Crystal	Space group	Case	Theory	Result
orthorhombic Ge6Ta2V	C222, No. 21	-	GGA-PBEsol	lowest ω_opt(Γ) (< 0 if imaginary) 87.08 cm^-1; total EPC strength λ 0.596; mean free path of electrons at 300 K 3.934 nm
chalcopyrite CuGaSe2	I-42d	+0.8% uniaxial strain along [100]	HSE06 hybrid DFT	lowest ω_opt(Γ) (< 0 if imaginary) 63.67 cm^-1